We ran r2SCAN0 on triclinic CoRh3As4P4 [P1, No. 1] and found that its median energy of optical transitions is 4.507 eV.
When rhombohedral Zn2Ta3NbN8 [R-3m, No. 166] is calculated with mBEEF, the V/N is 11.9 Å³ per atom.
When the (101) surface of Ga6Sn [P4/nbm] (9.4 Å film) is calculated with HSE06 hybrid DFT (remark: doubtful), the density of states within about 0.2 eV of the Fermi energy is 0.349 states/eV per atom.
When I substituting for S (site 1 of 3) in Pb5CdS3Se3 [Pmm2] (1 in 6) is calculated with optB88-vdW, the theoretical largest energy gap near the Fermi level is 0.590 eV and the theoretical HOMO-LUMO energy gap ΔE_HL is 0.000 eV.
We ran PBEsol+U on a F-on-O substitution (FO) (site 5 of 8) in triclinic SrUSe2O8 [P-1, No. 2] (1-in-16 replacement) and found that its M_tot per cell is 0.999 Bohr magnetons and its largest single-site spin moment (m_max) is 0.385 Bohr magnetons.
When a (100)-oriented monoclinic VAlO3 surface [P2_1/m, No. 11] (9.8-Å-thick slab) is calculated with r2SCAN+D3(BJ) (remark: not the ground state), the γ_surf is 1.82 J m⁻².
When a Cd-on-Co substitution (CdCo) in tetragonal Mn2FeCoN4 [I-4, No. 82] (1-in-4 replacement) is calculated with r2SCAN-L, the density of states within about 0.4 eV of the Fermi energy is 0.704 states/eV per atom.
We ran HISS on P substituting for Sb in KBi2SbO6 [R3] (1 in 4) (remark: doubtful: the cells may differ in a second way, such as a distortion that only some of them made, so their differences needn't come from the stated change) and found that its theoretical largest energy gap near the Fermi level is 4.657 eV and its theoretical HOMO-LUMO energy gap ΔE_HL is 4.657 eV.
When a (11-20)-oriented rhombohedral NiAgCu4Al2 surface [R3m, No. 160] (8.3-Å-thick slab) is calculated with r2SCAN+rVV10, the WF is 4.86 eV.
We ran r2SCAN meta-GGA on the (100) surface of Ti5WGe2Si2 [Cmmm] (7.1 Å film) and found that its mean NN distance is 2.605 Å, its slab thickness between the outermost nuclei is 5.937 Å and its shortest interatomic distance is 2.537 Å.
When a neutral Ru monovacancy (VRu) in tetragonal Ru2CuZn9 [P4/mmm, No. 123] (48-atom cell, chemical potentials of the pure elements) is calculated with optPBE-vdW (remark: doubtful: it includes the strain energy of another functional's geometry), the E_form is 0.37 eV.
When a neutral Si antisite on the Cr site (SiCr) in orthorhombic chromium disilicide [Fddd, No. 70] (36-site supercell, μ_Si at the Si-rich limit) is calculated with N12, the E_form is 2.53 eV.
When rhombohedral SrHfP2 [R3m, No. 160] is calculated with DFT (PBEsol), the bulk elastic modulus is 81 GPa.
When the (100) surface of CsAuClF2 [C2/m] (9.4 Å film) is calculated with HSEsol, the theoretical smallest direct gap is 2.394 eV.
We ran HSE06 hybrid DFT on a (11-20)-oriented rhombohedral CaZnSbH surface [R3m, No. 160] (4.3-Å-thick slab) and found that its electron affinity (EA) is 2.51 eV.
When an Ag-on-Ca substitution (AgCa) in tetragonal calcium sulphate [I4_1/a, No. 88] (1-in-8 replacement) is calculated with B3LYP, the theoretical largest energy gap near the Fermi level is 5.552 eV, the theoretical HOMO-LUMO energy gap ΔE_HL is 0.852 eV, the M_tot per cell is 1 Bohr magnetons and the largest single-site spin moment (m_max) is 0.455 Bohr magnetons.
When monoclinic TaNi2S3 [P2_1/m, No. 11] is calculated with rev-vdW-DF2, the formation enthalpy is -0.75 eV per atom.
We ran HSE06 hybrid DFT on a (110)-oriented tetragonal Fe4Ir surface [I4/m, No. 87] (9.1-Å-thick slab) and found that its magnetic moment is 2.63 μB per atom.
When a Hf-on-Ta substitution (HfTa) (15-fold site) in orthorhombic Ta3GaC [Cmcm, No. 63] (1-in-18 replacement) is calculated with r2SCAN meta-GGA, the substitution energy is -0.37 eV.
We ran r2SCAN+rVV10 on a neutral Te monovacancy (VTe) (site 5 of 7) in trigonal W2Mo2STe7 [P3m1, No. 156] (cell size N_atoms = 36) and found that its theoretical HOMO-LUMO energy gap ΔE_HL is 0.052 eV.
We ran HSE06 hybrid DFT on a neutral Ge antisite on the Si site (GeSi) (site 1 of 5) in triclinic Sn2Si5Ge7 [P1, No. 1] (cell size N_atoms = 28) and found that its theoretical largest energy gap near the Fermi level is 0.858 eV and its theoretical HOMO-LUMO energy gap ΔE_HL is 0.858 eV.
When a neutral Pt monovacancy (VPt) in tetragonal WCr2PtN [P4/mmm, No. 123] (cell size N_atoms = 40) is calculated with DFT (PBEsol), the average outward movement of the atoms coordinating the defect site is -0.154 Å.
When ZnGa2SnN4 [Pmm2] is calculated with MACE-MPA-0 (machine-learned potential), the formation enthalpy is -0.23 eV per atom.
When a (101)-oriented tetragonal NbMo4Cr surface [P4/mmm, No. 123] (11.8-Å-thick slab) is calculated with DFT-LDA (remark: doubtful: it includes the strain energy of another functional's geometry), the γ_surf is 3.56 J m⁻².
We ran optPBE-vdW on cubic Laves phase LaFe2 and found that its density of states within about 0.4 eV of the Fermi energy is 1.149 states/eV per atom, its spin polarization near E_F is -52.28 % and its largest single-site spin moment (m_max) is 2.165 Bohr magnetons.
We ran HSE06 hybrid DFT on a neutral N monovacancy (VN) in cubic K2NaCoN6O12 [Fm-3, No. 202] (cell size N_atoms = 44) and found that its theoretical largest energy gap near the Fermi level is 3.291 eV, its theoretical HOMO-LUMO energy gap ΔE_HL is 3.291 eV, its M_tot per cell is 1 Bohr magnetons and its largest single-site spin moment (m_max) is 0.388 Bohr magnetons.
When Mn6Fe3CoNi2 [Cm] is calculated with DFT (PBEsol), the formation enthalpy is -0.01 eV per atom.
When a (110) thin film of TiNbO4 (~7 Å thick ({100} of the parent tetragonal lattice), outermost O replaced by Se) is calculated with DFT-LDA, the WF is 5.47 eV.
We ran DFT (PBEsol) on a Se-on-At substitution (SeAt) (2-fold site) in a sheet of LaAt3 (1-in-24 replacement) and found that its substitution energy is 1.19 eV.
We ran r2SCAN meta-GGA on a F-on-O substitution (FO) (site 1 of 5) in monoclinic CoC14N2H18O5 [Pm, No. 6] (1-in-5 replacement) and found that its M_tot per cell is 2 Bohr magnetons and its largest single-site spin moment (m_max) is 2.412 Bohr magnetons.
When a Pt-on-Ta substitution (PtTa) in beta-TaNO [P2_1/c, No. 14] (1-in-8 replacement) is calculated with DFT (PBEsol), the M_tot per cell is 1 Bohr magnetons and the largest single-site spin moment (m_max) is 0.417 Bohr magnetons.
When SrCoAsO6 [P312] is calculated with r2SCAN+rVV10, the formation enthalpy is -1.74 eV per atom.